Simulation summary

## CaCu₃B in P-6m2
OFR2 results
density of states within about 0.2 eV of the Fermi energy: 0.422 states/eV per atom

## BaSrCdAs₂ in Cmc2₁, (001) plane strained biaxially by -2%
hybrid DFT (HSE06) results
unit-cell parameter a: 4.454 Å
b: 17.27 Å
unit-cell parameter c: 7.813 Å
density: 5.383 g/cm3
⟨d_NN⟩: 2.895 Å
smallest first-neighbour distance of strontium: 3.057 Å

## MnLi5 in Cmmm
DFT-PBEsol results
remark: not the ground state
atomic volume: 17.8 Å³ per atom

## LiHgBr₃ in C2/m, (001) plane strained biaxially by +1%
r²SCAN+D3(BJ) results
longest Li–neighbour distance in the first coordination sphere: 2.763 Å
strain perpendicular to the (001) plane: -0.719 %

## Fr₂RbBiH₆ in Fm-3m
DFT-PBEsol results
K_0: 16 GPa

## SnZnS₂ in R-3m
hybrid DFT (HSE06) results
atomic volume: 20.3 Å³ per atom

## Sn₂TeS₆ in P-31m
r²SCAN+D3(BJ) results
unit-cell parameter a: 6.424 Å
unit-cell parameter c: 5.974 Å
density: 4.335 g/cm3
⟨d_NN⟩: 2.585 Å
mean bond length at the S site for 3-fold coordination: 2.606 Å

## Ta3Pd in Pm-3n
hybrid DFT (HSE06) results
K_0: 222 GPa

## Zr4InO2S in P-6m2
DFT-PBEsol results
density of states within about 0.2 eV of the Fermi energy: 0.603 states/eV per atom
modulus of rigidity (Hill average): 76.53 GPa
Young's modulus E in the Hill approximation: 197.9 GPa
elastic stiffness coefficient c11: 240.6 GPa
elastic stiffness coefficient c12: 95.37 GPa
elastic stiffness coefficient c13: 130.7 GPa

## D022 VNi3 in I4/mmm, -1.5% biaxial strain in the (001) plane
r²SCAN+rVV10 results
computed bandgap: 0.00 eV

## CsRbCaH4 in I4mm
PET-OMAD-S+D3(BJ) (machine-learned potential) results
atomic volume: 20.2 Å³ per atom

## TiMoCN in P-3m1
DFT-PBEsol results
K_0: 319 GPa

## K2MgI4 in I4/mmm
DFT-PBEsol results
remark: without LO-TO splitting
highest Γ-point phonon frequency: 196 cm⁻¹

## ZnSnF6 in R-3
DFT (r2SCAN) results
remark: without LO-TO splitting
highest Γ-point phonon frequency: 617 cm⁻¹

## Ca₂LaNbO₆ in R3, pressure: 16 GPa
mBEEF results
atomic volume: 13.0 Å³ per atom

## SrRu₂O₆ in P-31m, (0001) plane strained biaxially by -3%
DFT (r2SCAN) results
strain-induced change in total energy: 19.20 meV per atom
mean biaxial stress (tension positive): -7.277 GPa

## CuAl₂Se₃I in Cm
DFT (r2SCAN) results
formation energy per atom: -0.83 eV atom⁻¹

## Nb₃ReS₈ in R3m
r²SCAN+D3(BJ) results
remark: without LO-TO splitting
highest Γ-point phonon frequency: 414 cm⁻¹

## MgCd₂ZnSO₃ in Pm
DFT (r2SCAN) results
atomic volume: 15.7 Å³ per atom

## VNi₃Se₄ in P-43m
DFT (r2SCAN) results
remark: without LO-TO splitting
highest Γ-point phonon frequency: 349 cm⁻¹

## TaPt₈ in I4/mmm, uniaxially strained by -0.8% along [100]
DFT (r2SCAN) results
unit-cell parameter c: 3.945 Å
density: 20.89 g/cm3
⟨d_NN⟩: 2.737 Å
smallest first-neighbour distance of platinum: 2.710 Å
longest Pt–neighbour distance in the first coordination sphere: 2.875 Å
average strain perpendicular to the loading direction: 0.284 %

## TaNi₅ in Cmmm
optB86b-vdW results
remark: doubtful: it includes the strain energy of another functional's geometry
formation energy per atom: -0.25 eV atom⁻¹

## Be₂Cd₃STe₄ in Imm2, pressure: 2 GPa
hybrid DFT (HSE06) results
computed minimum direct band gap: 1.927 eV

## CdMnCr4Se8 in F-43m
DFT-PBEsol results
highest spin moment of any atom: 4.143 Bohr magnetons

## WRu₂Ni in P4/mmm
DFT (r2SCAN) results
unit-cell parameter a: 3.819 Å
unit-cell parameter c: 3.647 Å
density: 13.88 g/cm3
⟨d_NN⟩: 2.640 Å

## ordered Si₀.₅Ge₀.₁₂₅Sn₀.₃₇₅ in P2
DFT-PBEsol results
remark: without LO-TO splitting
highest Γ-point phonon frequency: 417 cm⁻¹

## AlBN₂ in P-4m2
LDA (VWN) results
computed minimum direct band gap: 3.042 eV

## La₂NbAsO₈ in I-4m2, (100) plane strained biaxially by -1%
hybrid DFT (HSE06) results
computed minimum direct band gap: 6.131 eV

## InPbTe in R-3m
vdW-DF2 results
formation energy per atom: -0.13 eV atom⁻¹

## Sc₂PN in R-3m
SCAN results
density of states within about 0.2 eV of the Fermi energy: 0.138 states/eV per atom

## BaTaNbO₆ in Cm, uniaxially strained by +0.75% along [001]
DFT-PBEsol results
remark: without LO-TO splitting
highest Γ-point phonon frequency: 833 cm⁻¹

## Sr₂AsCl in R-3m, (0001) plane strained biaxially by +3%
vdW-DF2 results
atomic volume: 34.1 Å³ per atom